At the GW (G0W0@PBE) level, cubic BAs (under biaxial strain of +3% in the (001) plane, other dimensions fixed) shows a calculated band gap E_g of 1.40 eV. Experimentally, unstrained BAs (zincblende, F-43m) has a band gap of 1.82 eV.